DFT results

Calculations on an O atom (bonded to 3 In; 1.56 Å from the defect) at an O vacancy holding two H (charge +2; as one H on metal and a hydroxyl; the missing O was bonded to 1 In, 1 Ga and 1 Zn; nearest metals Zn at 1.9 Å, Ga at 2.0 Å, In at 2.5 Å, Ga at 2.7 Å and Ga at 3.1 Å) in a-InGaZnO4 with DFT-r2SCAN (remark: such values missed their lab check; a learned potential made the glass; the sign means little, as η is near 1) yield a C_Q(¹⁷O) of -1.53 MHz and a quadrupolar asymmetry of 0.93.